- amorphous InGaZnO4 of low density (4.75 g/cm³), In atom (bonded to 5 O; to 6 O without the defect; 2.56 Å from the defect) at an O vacancy (charge +2; the missing O was bonded to 3 In and 1 Ga; nearest metals In at 2.4 Å, In at 2.6 Å, Ga at 2.7 Å, In at 3.0 Å and Zn at 3.6 Å): HSE06 on r2SCAN geometries (remark: such values missed their lab check, which had only other elements; a learned potential made the glass; the structure isn't a minimum in HSE06; includes a lasting rearrangement of the glass) quadrupole coupling C_Q of ¹¹⁵In 140 MHz